According to r2SCAN ΔSCF on r2SCAN+rVV10 geometries, an N atom (bonded to 2 C and Al) of intact adsorbed Al(NMe2)3 on amorphous SiO₂ surface with OH at an areal density of 4.1 nm⁻² (coverage 0.69 per nm²) (remark: not checked against measurements; one small patch, and a learned potential made the glass; the surface is metastable, as it has a lower form; at best metastable, as a reacted form is lower) has a core-level N 1s binding-energy shift (relative to N bonded to 2 C and Al in gaseous Al(NMe2)3) of -0.13 eV, an initial-state part of the N 1s shift (relative to N bonded to 2 C and Al in gaseous Al(NMe2)3) of 0.47 eV and a final-state (screening) part of the N 1s shift (relative to N bonded to 2 C and Al in gaseous Al(NMe2)3) of -0.60 eV.
According to HSE06 ΔSCF on r2SCAN+rVV10 geometries, an N atom (in C6H16HfN2; bonded to 2 C and Hf, and to Hf of the surface) of the adsorbed product of the step O-H* + O-Hf(NEtMe)3* → (O)2Hf(NEtMe)2* + HNEtMe (earlier: Hf(NEtMe)4 binds at O-H and loses NEtMe as HNEtMe) on hydroxyl-covered monoclinic HfO₂(001) with a bridging OH density of 7.6 × 10¹⁴ cm⁻² (coverage 0.95 per nm²) (remark: not checked against measurements; the product may have lower forms) has a core-level N 1s binding-energy shift (relative to N bonded to 2 C and Hf in gaseous Hf(NEtMe)4) of 0.14 eV.
At the HSE06 ΔSCF on r2SCAN geometries level, Pb_{Si} in β-Si₃N₄ (space group P6₃/m, No. 176) (charge 0, atom: N with 2 Si at 1.69 Å and 1 Pb at 2.06 Å, 2.1 Å from the defect) (remark: such values missed their lab check) shows a core-level N 1s binding-energy shift (relative to the same site in the perfect crystal) of -0.59 eV and a core-level N 1s binding-energy shift (relative to the mean over N's sites in the perfect crystal) of -0.49 eV.
At the RPBE ΔSCF on r2SCAN+rVV10 geometries level, an N atom (in H3N2; bonded to 2 H and N, and to Ru of the surface) of the adsorbed product of the step N2H4 → NHNH2* + H* (N2H4 dissociates at a bond to H) on (2×2)-O/Ru(0001) (0.25 ML, hcp hollow) (coverage 0.99 per nm²) (remark: not checked against measurements; the product may have lower forms) shows a core-level N 1s binding-energy shift (relative to N bonded to 2 H and N in gaseous N2H4, after adding the adsorbate-free surface's work function) of -0.30 eV.